First-principles data

* YAl$_{3}$N$_{4}$ (Cm, no. 8), $\mathrm{W_{Y}}$, ordered alloy: DD-RSH-CAM zero-phonon transition energy for electron capture by the q = +3 defect 2.25 eV, Franck-Condon shift d$_{FC}$ for capture of an electron by a center of charge +3 0.76 eV, average phonon energy for electron capture in charge state +3 98 meV, S (Huang–Rhys, lower bound) for e⁻ capture at q = +3 7.7, classical energy barrier to non-radiative electron capture by the defect in charge state +3 0.73 eV, luminescence peak if a centre of charge +3 captures an electron radiatively 1.49 eV
* cristobalite-like germanium diselenide (I-42d, no. 122), $\mathrm{Fe_{Ge}}$: r2SCAN+rVV10 with HSE06 band edges (remark: this method missed its lab check on levels) zero-phonon transition energy for electron capture by the q = 0 defect 1.64 eV, Franck-Condon shift d$_{FC}$ for capture of an electron by a center of charge 0 0.18 eV, average phonon energy for electron capture in charge state 0 26 meV, S (Huang–Rhys, lower bound) for e⁻ capture at q = 0 6.9, classical energy barrier to non-radiative electron capture by the defect in charge state 0 3.05 eV, emission linewidth at 300 K for electron capture by the 0 charge state 0.23 eV
* tetragonal lead titanate (P4mm, no. 99), $\mathrm{As_{Pb}}$: HSE06 hybrid DFT (remark: this method missed its lab check on levels) 0–0 transition energy for hole capture starting from charge state 0 2.77 eV, Franck–Condon shift for hole capture at charge 0 0.90 eV, mean energy of the phonons coupled to hole capture by a centre of charge 0 76 meV, Huang–Rhys factor (lower bound) for hole capture in the 0 charge state 11.9, classical hole capture barrier (q = 0) 0.97 eV, free-to-bound emission peak (radiative hole capture, initial q = 0) 1.87 eV
* w-aluminum nitride, $\mathrm{Sr_{Al}}$: r2SCAN with HSE06 band edges + a polaron self-interaction correction (remark: this method missed its lab check on levels) zero-phonon transition energy for electron capture by the q = 0 defect 3.92 eV, Franck-Condon shift d$_{FC}$ for capture of an electron by a center of charge 0 0.76 eV, average phonon energy for electron capture in charge state 0 73 meV, S (Huang–Rhys, lower bound) for e⁻ capture at q = 0 10.4, classical energy barrier to non-radiative electron capture by the defect in charge state 0 3.26 eV, emission linewidth at 300 K for electron capture by the 0 charge state 0.59 eV